amorphous InGaZnO4 of low density (4.75 g/cm³), Zn atom (bonded to 4 O; 3.65 Å from the defect) at an O vacancy (charge +2; the missing O was bonded to 1 In, 1 Ga and 1 Zn; nearest metals Zn at 2.0 Å, In at 2.3 Å, Ga at 2.9 Å, Zn at 3.2 Å and Ga at 3.3 Å); LAK on r²SCAN geometries (remark: such values missed their lab check; a learned potential made the glass); C_Q(⁶⁷Zn): 42.5 MHz
bare W(110), TaCl5 adsorbed on a full inhibitor layer of aniline (bound by aniline → C6H6N* + ½ H2; 2.0 per nm²), less one molecule per cell,, 1.48 nm² cell; r²SCAN+rVV10; shortest distance from the molecule's Cl to the surface's W: 2.50 Å; shortest distance from the molecule's Ta to the surface's W: 2.69 Å; precursor Ta height above the top non-hydrogen atom of the undisturbed layer: -0.1 Å; Q_Bader(adsorbate): -1.50 e
EtCpH adsorbed on Ni/Si-terminated NiSi(010) (axes b < a < c), EtCpH: 1-ethylcyclopentadiene; rev-vdW-DF2 (remark: this method missed its lab check on binding energies); ΔG_ads (harmonic approximation, 200 °C, 10 Pa): -0.93 eV; ΔG_ads (harmonic approximation, 300 °C, 10 Pa): -0.63 eV; ΔG_ads (harmonic approximation, 400 °C, 10 Pa): -0.32 eV
a-In–Ga–Zn–O with cation ratio In:Ga:Zn = 1:2:1, O atom (neighbours Ga at 1.80 Å (which has 3 O), Zn at 1.93 Å (4 O), In at 2.18 Å (6 O); 4.39 Å from the defect) at an O vacancy holding one H (charge 0; as H on metal; the missing O was bonded to 1 In and 2 Ga; nearest metals Ga at 1.9 Å, In at 2.1 Å, Ga at 2.6 Å, Zn at 2.7 Å and In at 3.3 Å); r2SCAN (remark: not checked against measurements; a learned potential made the glass; this form is never the stable one in HSE06); Fermi contact coupling A_iso of ¹⁷O: -26.3 MHz; smallest-magnitude ¹⁷O A-tensor principal component: -18.1 MHz; intermediate-magnitude principal value of the ¹⁷O hyperfine tensor: -18.6 MHz; ¹⁷O hyperfine coupling Azz (largest-magnitude principal value): -42.0 MHz
clean Rh(111), N atom (bonded to 2 H and C, and to Rh of the surface) of intact adsorbed aniline, coverage 1.01 per nm²; r²SCAN ΔSCF on r²SCAN+rVV10 geometries (remark: not checked against measurements); core-level N 1s binding-energy shift (relative to N bonded to 2 H and C in gaseous aniline, after adding the adsorbate-free surface's work function): 0.14 eV; initial-state part of the N 1s shift (relative to N bonded to 2 H and C in gaseous aniline, after adding the adsorbate-free surface's work function): 3.01 eV; final-state (screening) part of the N 1s shift (relative to N bonded to 2 H and C in gaseous aniline, after adding the adsorbate-free surface's work function): -2.87 eV
H₃PO₄-facilitated splitting of the Si–N linkage of Si(NH₂)₂F-N(SiH₃)₂ (a molecular model of silicon nitride) by water in aqueous media, 3 further explicit waters, etchant at 1 mol/L, associative path; PBE0-D3(BJ)/SMD//B3LYP-D4 (remark: this method missed its lab check); ΔGPC relative to isolated reactants (T = 25 °C): -82.7 kJ mol⁻¹
wurtzite Al0.67Sc0.33N with Ti on 8.33% of the cation sites and C on 8.33% of the anion sites, stress-free, one quasi-random Al28Sc16Ti4C4N44 cell, single domain; r²SCAN+rVV10; clamped-ion contribution to the piezoelectric constant e33: -0.52 C m⁻²; internal-strain part of the piezoelectric stress constant e33: 3.43 C m⁻²; clamped-ion elastic constant C33: 347 GPa
α-cristobalite SiO2(101) with 4.9 single silanols per nm², etch step (*O)2(*S)SiF + HF(g) → (*O)(*S)SiF2 + *OH (HF breaking the Si-O back bond; S in place of one of the site's O neighbours), 1.63 nm² cell; r²SCAN+rVV10; Si-F separation at the saddle point (bond formed in the reaction): 1.89 Å; O-H separation at the saddle point (bond formed in the reaction): 1.14 Å; fluorine-hydrogen distance in the transition-state geometry, for the bond that breaks: 1.24 Å; silicon-oxygen distance in the transition-state geometry, for the bond that breaks: 1.75 Å; lower bound on the imaginary-mode wavenumber of the transition state: 691 cm⁻¹